Simulation summary

Calculations on As$_{7}$Ca$_{2}$Ni$_{12}$ (space group No. 174) with PBEsol yield a λ$_{e}$-ph of 0.43, a relative contribution of the three lowest phonon branches to λ of 17 %, a superconducting transition temperature of 0.41 K, a superconducting critical temperature T$_{c}$ (anisotropic calculation) of 0.42 K, a T$_{c}$^McMillan of 0.48 K and an Allen–Dynes T$_{c}$ of 0.49 K.
With r²SCAN, we obtain for AlNiYb (space group No. 189) a λ$_{e}$-ph of 0.34, a relative contribution of the three lowest phonon branches to λ of 17 %, a superconducting transition temperature of 0.00 K, a superconducting critical temperature T$_{c}$ (anisotropic calculation) of 0.14 K, a phonon-enhanced Sommerfeld coefficient of 12 mJ/(K² mol of formula units) and an electronic density of states N(E$_{F}$) for both spin directions of 1.23 per eV per atom.
With PBEsol+SOC, we obtain for La$_{2}$NiPt$_{3}$Si$_{4}$ (space group No. 115) a λ$_{e}$-ph of 0.72, a relative contribution of the three lowest phonon branches to λ of 37 %, a superconducting transition temperature of 3.5 K, a superconducting critical temperature T$_{c}$ (anisotropic calculation) of 4.0 K, a T$_{c}$^McMillan of 4.0 K and an Allen–Dynes T$_{c}$ of 4.1 K.
Calculations on tetragonal iron hemiboride with PBEsol yield a minority-spin electron-phonon coupling constant λ of 0.66 and a minority-spin transport electron-phonon coupling constant of 0.70.
In experiments on TaB (Cmcm), the superconducting temperature is 4 K. With PBEsol+SOC, we obtain for CrB-type tantalum monoboride a λ$_{e}$-ph of 0.23, a relative contribution of the three lowest phonon branches to λ of 34 %, a superconducting transition temperature of 0.00 K, a superconducting critical temperature T$_{c}$ (anisotropic calculation) of 0.00 K, a phonon-enhanced Sommerfeld coefficient of 1.2 mJ/(K² mol of formula units) and an electronic density of states N(E$_{F}$) for both spin directions of 0.20 per eV per atom.
With r²SCAN, we obtain for Ge$_{2}$InLa$_{2}$ (space group No. 127) a λ$_{e}$-ph of 0.52, a relative contribution of the three lowest phonon branches to λ of 19 %, a superconducting transition temperature of 1.0 K, a superconducting critical temperature T$_{c}$ (anisotropic calculation) of 1.2 K, a T$_{c}$^McMillan of 1.2 K and an Allen–Dynes T$_{c}$ of 1.2 K.
With r²SCAN, we obtain for AgLa$_{2}$Mg$_{4}$Ru (space group No. 38) a λ$_{e}$-ph of 0.48, a relative contribution of the three lowest phonon branches to λ of 32 %, a superconducting transition temperature of 0.62 K, a superconducting critical temperature T$_{c}$ (anisotropic calculation) of 0.71 K, a T$_{c}$^McMillan of 0.73 K and an Allen–Dynes T$_{c}$ of 0.74 K.
With r²SCAN, we obtain for L12 ScPd3 (space group Pm-3m) a λ$_{e}$-ph of 0.25, a relative contribution of the three lowest phonon branches to λ of 47 %, a superconducting transition temperature of 0.00 K, a superconducting critical temperature T$_{c}$ (anisotropic calculation) of 0.00 K, a phonon-enhanced Sommerfeld coefficient of 7.3 mJ/(K² mol of formula units) and an electronic density of states N(E$_{F}$) for both spin directions of 0.62 per eV per atom.